Simulation summary

- SrBi2 (Cmcm, No. 63): BLYP formation energy -0.63 eV per atom
- PtAg3 (Pm-3m, No. 221): GGA-PBE formation energy 0.01 eV per atom
- Ge2SeCTe5 (P3m1): rev-vdW-DF2 formation energy 0.45 eV per atom
- K2AgGaCl6 (Fm-3m, No. 225): GGA-PBEsol formation energy -1.37 eV per atom